DFT results

strontium aluminum niobate (P4/mmm)
functional: DFT (PBEsol)
calculated band-gap energy: 0.48 eV

BeZnSTe (Cm), under biaxial strain of +0.8% in the (001) plane
functional: HSE06@PBE
calculated band-gap energy: 2.62 eV

Co4GaGe3 (Pmc21), 4.5 GPa
functional: DFT (PBE)
calculated band-gap energy: 0.00 eV

Ga3Al5As8 (P3m1), +2.4% biaxial strain in the (11-20) plane
functional: PBE0@PBE
calculated band-gap energy: 2.00 eV

Fe4CoNi (Pm), shear strain of +6.75% between the [100] and [010] directions
functional: vdW-DF-C09
calculated band-gap energy: 0.00 eV

TiHf (Pmm2)
functional: BLYP
calculated band-gap energy: 0.00 eV

Y2GaAlN4 (P2/m)
functional: GW (G0W0@PBE)
calculated band-gap energy: 1.77 eV

Mg4SSeTe2 (P-42m), under biaxial strain of -0.5% in the (001) plane
functional: DFT-LDA
calculated band-gap energy: 1.67 eV